DFT results

With MACE-MPA-0 (machine-learned potential), we obtain for Bi4Sb4Te5Se7 (P2/m, #10) (remark: doubtful: it includes the strain energy of another functional's geometry) an E_mix (ref. BiSbTe3 and BiSbSe3, both C2/m) of -2.066 meV atom⁻¹. Calculations on Bi4Sb4TeSe11 (Pm, #6) with r2SCAN+D3(BJ) (remark: doubtful: it includes the strain energy of another functional's geometry) yield an E_mix (ref. BiSbTe3 and BiSbSe3, both C2/m) of -4.700 meV atom⁻¹.